According to r2SCAN with a full core hole, an O atom (neighbours Zn at 1.93 Å (which has 4 O), Zn at 2.04 Å (4 O), Zn at 2.07 Å (4 O), In at 2.18 Å (5 O)) in amorphous In-Zn mixed oxide with a molar In-to-Zn ratio of 1:5 (pristine, quenched model 3, 1 eV broadening, energies calibrated against the measured ZnO peak) (remark: not checked against measurements; a learned potential made the glass) has a cross section at the 1st of 5 maxima in the O K-edge NEXAFS spectrum of 0.87 Mb, an O K-edge XAS intensity at the top of peak 2 of 5 (as a cross section) of 0.80 Mb, an O K-edge XAS peak height (absolute cross section, 3rd of 5 peaks) of 0.57 Mb, a σ_peak (O K-edge, peak 4 of 5) of 0.52 Mb and a σ_peak (O K-edge, peak 5 of 5) of 0.39 Mb.

According to r2SCAN with half a core hole, an O atom (neighbours Ga at 2.08 Å (which has 5 O), In at 2.17 Å (4 O), In at 2.25 Å (5 O), In at 2.32 Å (6 O); 3.05 Å from the defect) at an O vacancy (charge +2; the missing O was bonded to 3 In; nearest metals In at 2.3 Å, In at 2.6 Å, Ga at 2.9 Å, In at 3.3 Å and Ga at 3.4 Å) in amorphous In-Ga mixed oxide with a molar In-to-Ga ratio of 2:1 (spectral broadening 1 eV, measured ZnO peak used as the energy calibration standard) (remark: not checked against measurements; a learned potential made the glass) has a cross section at the 1st of 3 maxima in the O K-edge NEXAFS spectrum of 0.86 Mb, an O K-edge XAS intensity at the top of peak 2 of 3 (as a cross section) of 0.86 Mb and an O K-edge XAS peak height (absolute cross section, 3rd of 3 peaks) of 1.02 Mb.

According to r2SCAN with a full core hole, an O atom (neighbours Ga at 1.83 Å (which has 4 O), Ga at 1.84 Å (4 O), Zn at 1.96 Å (4 O)) in amorphous Ga-Zn mixed oxide with a molar Ga-to-Zn ratio of 1:5 (pristine, quenched model 4, 1 eV broadening, energies calibrated against the measured ZnO peak) (remark: not checked against measurements; a learned potential made the glass) has a cross section at the 1st of 3 maxima in the O K-edge NEXAFS spectrum of 0.72 Mb, an O K-edge XAS intensity at the top of peak 2 of 3 (as a cross section) of 1.37 Mb and an O K-edge XAS peak height (absolute cross section, 3rd of 3 peaks) of 0.53 Mb.

At the LAK with a full core hole on r2SCAN geometries level, an O atom (neighbours Ga at 1.82 Å (which has 4 O), Ga at 1.91 Å (5 O), In at 2.17 Å (6 O)) in a-InGaZnO (In:Ga:Zn = 2:3:1) (pristine, quenched model 6, 1 eV broadening, energies calibrated against the measured ZnO peak) (remark: not checked against measurements; a learned potential made the glass) shows a cross section at the 1st of 2 maxima in the O K-edge NEXAFS spectrum of 0.99 Mb and an O K-edge XAS intensity at the top of peak 2 of 2 (as a cross section) of 0.99 Mb.

According to r2SCAN with half a core hole, an O atom (neighbours In at 2.09 Å (which has 5 O), In at 2.15 Å (5 O), In at 2.19 Å (5 O), In at 2.31 Å (6 O)) in amorphous-phase In2O3 (pristine, quenched model 7, 1 eV broadening, energies calibrated against the measured ZnO peak) (remark: not checked against measurements; a learned potential made the glass) has a cross section at the 1st of 2 maxima in the O K-edge NEXAFS spectrum of 1.19 Mb and an O K-edge XAS intensity at the top of peak 2 of 2 (as a cross section) of 1.00 Mb.

According to r2SCAN with half a core hole, the mean spectrum of 8 random O atoms in a-InGaZnO (In:Ga:Zn = 1:3:6) (pristine, quenched model 6, 1 eV broadening, energies calibrated against the measured ZnO peak) (remark: not checked against measurements; a learned potential made the glass) has a cross-section at the top of the only O K-edge NEXAFS peak of 1.10 Mb.

According to LAK with a full core hole on r2SCAN geometries, an O atom (of a hydroxyl; neighbours Ga at 1.87 Å (which has 4 O), In at 2.18 Å (5 O); H at 0.990 Å; 0.99 Å from the defect) at interstitial H (charge +1; as a hydroxyl; nearest metals In at 2.5 Å, Ga at 2.5 Å, Zn at 2.9 Å, In at 2.9 Å and In at 3.1 Å) in a-InGaZnO (In:Ga:Zn = 5:1:3) (spectral broadening 1 eV, measured ZnO peak used as the energy calibration standard) (remark: not checked against measurements; a learned potential made the glass; includes a lasting rearrangement of the glass) has a cross section at the 1st of 3 maxima in the O K-edge NEXAFS spectrum of 1.15 Mb, an O K-edge XAS intensity at the top of peak 2 of 3 (as a cross section) of 0.93 Mb and an O K-edge XAS peak height (absolute cross section, 3rd of 3 peaks) of 0.53 Mb.

At the LAK with a full core hole on r2SCAN geometries level, an O atom (neighbours Ga at 1.86 Å (which has 4 O), Zn at 1.97 Å (4 O), Zn at 2.01 Å (4 O), Zn at 2.34 Å (4 O); 1.54 Å from the defect) at an O vacancy (charge +2; the missing O was bonded to 2 Ga and 2 Zn; nearest metals Zn at 1.6 Å, Zn at 2.1 Å, Ga at 2.4 Å, Ga at 2.9 Å and Zn at 3.1 Å) in amorphous Ga-Zn mixed oxide with a molar Ga-to-Zn ratio of 1:2 (spectral broadening 1 eV, measured ZnO peak used as the energy calibration standard) (remark: not checked against measurements; a learned potential made the glass; includes a lasting rearrangement of the glass) shows a cross section at the 1st of 3 maxima in the O K-edge NEXAFS spectrum of 1.33 Mb, an O K-edge XAS intensity at the top of peak 2 of 3 (as a cross section) of 0.75 Mb and an O K-edge XAS peak height (absolute cross section, 3rd of 3 peaks) of 0.50 Mb.

At the LAK with a full core hole on r2SCAN geometries level, an O atom (neighbours Ga at 1.85 Å (which has 4 O), Zn at 2.06 Å (5 O), In at 2.18 Å (5 O); 1.74 Å from the defect) at an O vacancy (charge +2; the missing O was bonded to 2 In and 2 Zn; nearest metals In at 2.0 Å, Zn at 2.5 Å, In at 2.6 Å, Zn at 3.1 Å and Zn at 3.3 Å) in a-InGaZnO4 (low density, 5.53 g/cc) (spectral broadening 1 eV, measured ZnO peak used as the energy calibration standard) (remark: not checked against measurements; a learned potential made the glass; includes a lasting rearrangement of the glass) shows a cross section at the 1st of 3 maxima in the O K-edge NEXAFS spectrum of 1.19 Mb, an O K-edge XAS intensity at the top of peak 2 of 3 (as a cross section) of 0.46 Mb and an O K-edge XAS peak height (absolute cross section, 3rd of 3 peaks) of 0.46 Mb.

At the LAK with a full core hole on r2SCAN geometries level, an O atom (of a hydroxyl; neighbours Ga at 1.83 Å (which has 4 O), In at 2.16 Å (6 O), In at 2.26 Å (7 O); H at 1.110 Å; 1.11 Å from the defect) at interstitial H (charge +1; as a hydroxyl; nearest metals Ga at 2.4 Å, Ga at 2.5 Å, In at 2.6 Å, In at 2.6 Å and In at 2.7 Å) in amorphous In-Ga mixed oxide with a molar In-to-Ga ratio of 1:1 (spectral broadening 1 eV, measured ZnO peak used as the energy calibration standard) (remark: not checked against measurements; a learned potential made the glass) shows a cross section at the 1st of 2 maxima in the O K-edge NEXAFS spectrum of 1.00 Mb and an O K-edge XAS intensity at the top of peak 2 of 2 (as a cross section) of 1.35 Mb.

According to r2SCAN with half a core hole, an O atom (neighbours Ga at 1.86 Å (which has 5 O), Zn at 2.01 Å (5 O), In at 2.13 Å (6 O)) in a-InGaZnO (In:Ga:Zn = 3:2:1) (pristine, quenched model 2, 1 eV broadening, energies calibrated against the measured ZnO peak) (remark: not checked against measurements; a learned potential made the glass) has a cross section at the 1st of 2 maxima in the O K-edge NEXAFS spectrum of 0.89 Mb and an O K-edge XAS intensity at the top of peak 2 of 2 (as a cross section) of 1.23 Mb.

According to r2SCAN with half a core hole, an O atom (neighbours Ga at 1.89 Å (which has 4 O), Zn at 1.92 Å (4 O), In at 2.08 Å (5 O)) in a-InGaZnO (In:Ga:Zn = 1:1:2) (pristine, quenched model 5, 1 eV broadening, energies calibrated against the measured ZnO peak) (remark: not checked against measurements; a learned potential made the glass) has a cross section at the 1st of 2 maxima in the O K-edge NEXAFS spectrum of 0.93 Mb and an O K-edge XAS intensity at the top of peak 2 of 2 (as a cross section) of 1.41 Mb.

According to r2SCAN with a full core hole, an O atom (of a hydroxyl; neighbours Zn at 2.02 Å (which has 4 O), In at 2.18 Å (6 O), In at 2.37 Å (6 O); H at 0.992 Å; 0.99 Å from the defect) at interstitial H (charge +1; as a hydroxyl; nearest metals Zn at 2.4 Å, In at 2.6 Å, In at 2.7 Å, In at 3.0 Å and In at 3.1 Å) in amorphous In-Zn mixed oxide with a molar In-to-Zn ratio of 5:1 (spectral broadening 1 eV, measured ZnO peak used as the energy calibration standard) (remark: not checked against measurements; a learned potential made the glass) has a cross section at the 1st of 2 maxima in the O K-edge NEXAFS spectrum of 0.85 Mb and an O K-edge XAS intensity at the top of peak 2 of 2 (as a cross section) of 1.35 Mb.

According to r2SCAN with half a core hole, an O atom (neighbours Ga at 1.81 Å (which has 4 O), Ga at 1.85 Å (4 O), Zn at 1.99 Å (5 O)) in amorphous In-Ga-Zn oxide (In:Ga:Zn = 1:4:1) (defect-free, quenched sample 1, 1 eV broadening, energy scale calibrated to ZnO's measured peak) (remark: not checked against measurements; a learned potential made the glass) has a cross section at the 1st of 2 maxima in the O K-edge NEXAFS spectrum of 1.25 Mb and an O K-edge XAS intensity at the top of peak 2 of 2 (as a cross section) of 0.70 Mb.

At the r2SCAN with half a core hole level, an O atom (neighbours Ga at 1.81 Å (which has 4 O), Zn at 1.91 Å (4 O), Zn at 1.96 Å (4 O); 2.28 Å from the defect) at an O vacancy (charge +2; the missing O was bonded to 2 Ga and 1 Zn; nearest metals Ga at 2.0 Å, Ga at 2.1 Å, Zn at 2.1 Å, Ga at 2.2 Å and Ga at 3.2 Å) in amorphous Ga-Zn oxide (Ga:Zn = 1:1) (1 eV broadening, energy scale calibrated to ZnO's measured peak) (remark: not checked against measurements; a learned potential made the glass; includes a lasting rearrangement of the glass) shows a cross section at the 1st of 3 maxima in the O K-edge NEXAFS spectrum of 1.28 Mb, an O K-edge XAS intensity at the top of peak 2 of 3 (as a cross section) of 0.60 Mb and an O K-edge XAS peak height (absolute cross section, 3rd of 3 peaks) of 0.45 Mb.

According to r2SCAN with a full core hole, an O atom (neighbours Zn at 1.92 Å (which has 4 O), In at 2.10 Å (6 O), In at 2.15 Å (6 O), In at 2.25 Å (6 O)) in a-InGaZnO (In:Ga:Zn = 2:1:3) (defect-free melt-quenched model 1, after rearrangement to a lower-energy configuration, 1 eV broadening, energies calibrated against the measured peak of ZnO) (remark: not checked against measurements; a learned potential made the glass) has a cross section at the 1st of 2 maxima in the O K-edge NEXAFS spectrum of 1.07 Mb and an O K-edge XAS intensity at the top of peak 2 of 2 (as a cross section) of 0.72 Mb.

At the r2SCAN with a full core hole level, an O atom (neighbours Ga at 1.83 Å (which has 4 O), Ga at 1.88 Å (5 O), Zn at 2.04 Å (5 O), Ga at 2.13 Å (5 O)) in amorphous Ga-Zn mixed oxide with a molar Ga-to-Zn ratio of 5:1 (pristine, quenched model 6, 1 eV broadening, energies calibrated against the measured ZnO peak) (remark: not checked against measurements; a learned potential made the glass) shows a cross section at the 1st of 2 maxima in the O K-edge NEXAFS spectrum of 1.34 Mb and an O K-edge XAS intensity at the top of peak 2 of 2 (as a cross section) of 0.82 Mb.

At the LAK with a full core hole on r2SCAN geometries level, an O atom (neighbours Ga at 1.83 Å (which has 4 O), Ga at 1.84 Å (5 O), Zn at 2.02 Å (4 O)) in amorphous Ga-Zn oxide (Ga:Zn = 2:1) (defect-free, quenched sample 4, 1 eV broadening, energy scale calibrated to ZnO's measured peak) (remark: not checked against measurements; a learned potential made the glass) shows a cross-section at the top of the only O K-edge NEXAFS peak of 1.18 Mb.

At the LAK with a full core hole on r2SCAN geometries level, an O atom (neighbours Ga at 1.90 Å (which has 5 O), Ga at 1.91 Å (5 O), In at 2.15 Å (5 O)) in amorphous In-Ga mixed oxide with a molar In-to-Ga ratio of 1:2 (pristine, quenched model 5, 1 eV broadening, energies calibrated against the measured ZnO peak) (remark: not checked against measurements; a learned potential made the glass) shows a cross section at the 1st of 3 maxima in the O K-edge NEXAFS spectrum of 1.02 Mb, an O K-edge XAS intensity at the top of peak 2 of 3 (as a cross section) of 0.58 Mb and an O K-edge XAS peak height (absolute cross section, 3rd of 3 peaks) of 0.86 Mb.

At the r2SCAN with a full core hole level, an O atom (neighbours Zn at 1.86 Å (which has 4 O), Zn at 1.88 Å (4 O), In at 2.03 Å (4 O)) in a-InGaZnO (In:Ga:Zn = 5:1:6) (pristine, quenched model 5, 1 eV broadening, energies calibrated against the measured ZnO peak) (remark: not checked against measurements; a learned potential made the glass) shows a cross section at the 1st of 2 maxima in the O K-edge NEXAFS spectrum of 0.69 Mb and an O K-edge XAS intensity at the top of peak 2 of 2 (as a cross section) of 1.02 Mb.

According to r2SCAN with a full core hole, an O atom (neighbours In at 2.09 Å (which has 5 O), In at 2.10 Å (5 O), In at 2.13 Å (5 O), In at 2.26 Å (5 O); 2.72 Å from the defect) at an O vacancy (charge 0; the missing O was bonded to 3 In and 2 Zn; nearest metals In at 1.5 Å, In at 2.3 Å, In at 2.4 Å, Zn at 2.4 Å and Zn at 2.5 Å) in a-InGaZnO (In:Ga:Zn = 4:1:1) (spectral broadening 1 eV, measured ZnO peak used as the energy calibration standard) (remark: not checked against measurements; a learned potential made the glass) has a cross section at the 1st of 3 maxima in the O K-edge NEXAFS spectrum of 1.11 Mb, an O K-edge XAS intensity at the top of peak 2 of 3 (as a cross section) of 0.89 Mb and an O K-edge XAS peak height (absolute cross section, 3rd of 3 peaks) of 0.35 Mb.

At the r2SCAN with half a core hole level, an O atom (of a hydroxyl; neighbours Ga at 1.89 Å (which has 4 O), In at 2.23 Å (6 O); H at 0.975 Å; 0.98 Å from the defect) at interstitial H (charge +1; as a hydroxyl; nearest metals Ga at 2.5 Å, In at 2.7 Å, In at 3.0 Å, Zn at 3.0 Å and Ga at 3.1 Å) in a-InGaZnO (In:Ga:Zn = 1:2:1) (spectral broadening 1 eV, measured ZnO peak used as the energy calibration standard) (remark: not checked against measurements; a learned potential made the glass) shows a cross section at the 1st of 2 maxima in the O K-edge NEXAFS spectrum of 1.60 Mb and an O K-edge XAS intensity at the top of peak 2 of 2 (as a cross section) of 0.57 Mb.

According to LAK with a full core hole on r2SCAN geometries, an O atom (neighbours Ga at 1.83 Å (which has 4 O), In at 2.11 Å (5 O), Zn at 2.18 Å (4 O), In at 2.33 Å (6 O); 1.65 Å from the defect) at an O vacancy (charge +2; the missing O was bonded to 1 In, 2 Ga and 1 Zn; nearest metals Zn at 2.2 Å, Ga at 2.3 Å, Ga at 2.4 Å, In at 2.5 Å and Zn at 3.4 Å) in a-InGaZnO (In:Ga:Zn = 3:1:2) (spectral broadening 1 eV, measured ZnO peak used as the energy calibration standard) (remark: not checked against measurements; a learned potential made the glass) has a cross section at the 1st of 3 maxima in the O K-edge NEXAFS spectrum of 0.99 Mb, an O K-edge XAS intensity at the top of peak 2 of 3 (as a cross section) of 0.93 Mb and an O K-edge XAS peak height (absolute cross section, 3rd of 3 peaks) of 0.41 Mb.

At the r2SCAN with a full core hole level, an O atom (neighbours Zn at 1.98 Å (which has 5 O), Zn at 2.08 Å (6 O), In at 2.14 Å (5 O), In at 2.18 Å (5 O)) in a-InGaZnO (In:Ga:Zn = 3:1:1) (pristine, quenched model 8, 1 eV broadening, energies calibrated against the measured ZnO peak) (remark: not checked against measurements; a learned potential made the glass) shows a cross section at the 1st of 4 maxima in the O K-edge NEXAFS spectrum of 0.81 Mb, an O K-edge XAS intensity at the top of peak 2 of 4 (as a cross section) of 0.88 Mb, an O K-edge XAS peak height (absolute cross section, 3rd of 4 peaks) of 0.57 Mb and a σ_peak (O K-edge, peak 4 of 4) of 0.34 Mb.